Calculated properties

r²SCAN gives a (10-10) film of Sr2Zn6Ga3 (about 13 Å thick (on the ordered crystal's own axes), with In for the outermost Ga) an average DOS within approximately ±0.2 eV of the Fermi level of 0.359 states/eV per atom.

r²SCAN predicts that the Ti_V defect in A15 AsV3 (1 in 24) has a unit-cell edge length a of 4.717 Å, a mean dopant-site bond length (CN = 14) of 2.757 Å and a ΔV_atom/V_atom of 0.828 %.

r²SCAN+SOC predicts that the V_B[0] defect (8-fold site) in B4Rh3Sc in P6_3/m (32-atom cell) has an average DOS within approximately ±0.4 eV of the Fermi level of 0.262 states/eV per atom.

r²SCAN predicts that PtSbAs in P21/c has an atomic volume of 21.2 Å³/atom.

r²SCAN gives the Al_Ga defect in B2GaIr5Mg2 in P4/mbm (1 in 4) a substitutional energy of -0.82 eV.

r²SCAN+rVV10 predicts that the Se_Te defect (site 4 of 5) in Ge2Sc2Te5 in R3m (1 in 20) has a unit-cell edge length a of 4.073 Å, a unit-cell parameter c of 54.17 Å, a mean dopant-site bond length (CN = 3) of 2.618 Å and a ΔV_atom/V_atom of -0.647 %.

r²SCAN predicts that a neutral W vacancy (site 2 of 8) in Ta3NbW8 in P3m1 (36-atom cell) has a mean outward displacement of first-shell atoms from the defect site of -0.041 Å and a maximum atomic displacement in the host lattice of 0.128 Å.

PBEsol gives a neutral Fe-on-Ga antisite in FeCoNiGa in I-4m2 (32-atom cell) an average DOS within approximately ±0.4 eV of the Fermi level of 0.714 states/eV per atom, a spin polarisation near the Fermi level of -40.97 %, a M_tot per cell of 34.84 μ_B and a maximum local spin moment of 2.692 μ_B.

LDA gives ordered Pb5MgTe1.5Se3S1.5 in I4/mmm (remark: doubtful: it includes the strain energy of another functional's geometry) a ΔEf of -0.54 eV/atom.

r²SCAN predicts that the V_Ag[0] defect (site 2 of 2) in Ag2CaSe4Te in Imma (32-atom cell, from the pure elements) has an E_form of 0.37 eV.

r²SCAN+rVV10 gives the In_i[0] defect in Ag12CuIn3 in P4/mmm (32-atom cell) an average DOS within approximately ±0.4 eV of the Fermi level of 0.275 states/eV per atom.

WC gives the Br_O defect (site 1 of 2) in AsMnO6Sr2 in I4/m (1 in 24) (remark: doubtful: the moment doesn't fit the electron count, so bands are partly filled on this k-mesh) a M_tot per cell of 16.85 μ_B and a maximum local spin moment of 3.724 μ_B.